Computed values

Formula; Space group; Method; C33 [GPa]; C44 [GPa]
Ge1 Mo1 Si1; #107; DFT-LDA; 444.6; 183.5